Computed values

Q: What does r²SCAN+rVV10 give for a neutral missing Ni atom (v_Ni) in tetragonal Ca2RhNiGe2 (P-4m2) (supercell size: 24 atoms)?
A: The N(E) within ~0.4 eV of E_F is 0.661 states/eV per atom.

Q: What does r²SCAN give for the (010) surface of In5Al (Cmmm) (13.2 Å film)?
A: The average nearest-neighbor distance ⟨d_NN⟩ is 3.070 angstrom, the film thickness measured between the outermost atomic centers is 11.16 angstrom and the minimum interatomic distance is 3.005 angstrom.

Task: estimate the GGA-PBEsol result for the monoclinic Pt3Cu7(010) surface (C2/m) (film 3.7 angstroms in thickness).
Answer: N(E) within ~0.2 eV of E_F 0.465 states/eV per atom

Q: What does r²SCAN give for Ag5BiTe6 (C2/m)?
A: The lattice parameter a is 7.314 angstrom, the b is 12.58 angstrom and the lattice constant c is 7.332 angstrom.

Q: What does r²SCAN give for Ga substituting for Co in RhCoAl2 (Fm-3m) (1 in 8)?
A: The N(E) within ~0.4 eV of E_F is 0.458 states/eV per atom.

Q: What does r²SCAN give for Bi substituting for Po in Cs2PoCl2Br4 (I4/mmm) (1 in 4)?
A: The theoretical widest band gap in the vicinity of the Fermi level is 2.405 eV and the theoretical HOMO-LUMO gap is 0.220 eV.

Task: estimate the r²SCAN result for W substituting for Ta in CaTaNO2 (I4/mcm) (1 in 8) (remark: doubtful).
Answer: total magnetic moment per cell 0.484 μ_B and maximum local spin moment 0.236 μ_B

Task: estimate the r²SCAN result for the tetragonal Ir4Ni5(110) surface (I4/mmm) (film 22.0 angstroms in thickness).
Answer: electron work function 5.2 eV

Q: What does OFR2 give for tetragonal SrCo2Sb2 (I4/mmm)?
A: The net magnetic moment μ is 0.3 μ_B/atom.

Q: What does r²SCAN+D3(BJ) give for a two-dimensional structure of monoclinic PoHgSe2 (C2/m) (1 ML)?
A: The average electron effective mass is 0.33 m₀.

Q: What does DFT-LDA give for a two-dimensional structure of HfZrS2Te2?
A: The theoretical HOMO-LUMO gap is 0.000 eV.

Task: estimate the r²SCAN result for a Si dopant on an Al site (Si_Al) (next to 6 Al, 2 Cu and 4 W) in orthorhombic W2RuCuAl4 (Pmm2) (site fraction 1/16).
Answer: N(E) within ~0.4 eV of E_F 0.451 states/eV per atom